When a S dopant on a P site (S<sub>P</sub>) in InK<sub>3</sub>P<sub>2</sub> (No. 15) (1 in 8) is calculated with vdW-DF-C09 (remark: doubtful: it includes the strain energy of another functional's geometry), the ΔE<sub>sub</sub> is -1.16 eV.
When a NiRhY<sub>4</sub>(001) slab (No. 15) (7.6 Å film) is calculated with r2SCAN meta-GGA, the mean nearest-neighbour (NN) spacing is 2.732 Å, the film thickness (nucleus to nucleus) is 5.671 Å and the minimum distance between any two atoms is 2.595 Å.
When L12 titanium trialuminide is calculated with PBEsol+DMFT, the largest long-lived d-shell local moment in the paramagnetic state is 0.157 μB and the highest instantaneous on-site magnetic moment of the d electrons is 1.655 μB.
When Mo<sub>3</sub>Se<sub>6</sub>TaTe<sub>2</sub> (No. 1) is calculated with HSE06 hybrid DFT, the DOS near E<sub>F</sub> (about ±0.4 eV) is 0.299 states/eV per atom.
We ran DFT (PBEsol) on MoS<sub>12</sub>Sr<sub>2</sub>W<sub>3</sub> (No. 5) and found that its effective mass of electrons is 0.45 m_e.
We ran optB88-vdW on a neutral Cd interstitial in Cd4Al6O12Te (I-43m) (46-atom cell, from the pure elements) (remark: doubtful: it includes the strain energy of another functional's geometry) and found that its formation enthalpy is 1.98 eV.
When a neutral S vacancy (site 2 of 2) in Cd3S2Te (P63mc) (48-atom cell, from the pure elements) is calculated with DFT-LDA (remark: doubtful: it includes the strain energy of another functional's geometry), the formation enthalpy is 3.14 eV.
When GeNbPt (No. 62) is calculated with r2SCAN meta-GGA, the DOS near E<sub>F</sub> (about ±0.4 eV) is 0.554 states/eV per atom, the Hill-averaged shear modulus G<sub>H</sub> is 59.55 GPa, the Hill-averaged Young's modulus is 162.8 GPa, the Poisson's ratio ν<sub>H</sub> in the Hill approximation is 0.367, the polycrystalline longitudinal elastic wave velocity v<sub>l</sub> is 4.775 km/s and the S-wave velocity of the polycrystalline material is 2.187 km/s.
We ran HSE06 hybrid DFT on a Se dopant on a S site (Se<sub>S</sub>) (site 2 of 3) in zirconium disulphide (ZrS<sub>2</sub>) (No. 12) (8.33% Se) and found that its cell length a is 18.82 Å, its length of lattice vector b is 3.712 Å, its lattice constant c is 6.026 Å, its average bond length at the dopant site (3 nearest neighbors) is 2.674 Å and its ΔV/V (per-atom volumes) is 0.710 %.
When the (010) surface of MgHgZnTe3 (Cm) (6.7 Å film) is calculated with DFT (PBEsol), the ionization potential is 5.26 eV.
When a C<sub>3</sub>Si<sub>2</sub>Ta(110) slab (No. 36) (14.7 Å film) is calculated with DFT (PBEsol), the DOS near E<sub>F</sub> (about ±0.2 eV) is 0.327 states/eV per atom.
We ran r2SCAN meta-GGA on AuBiCaSe<sub>3</sub> (No. 11) and found that its computed lowest direct bandgap is 0.151 eV.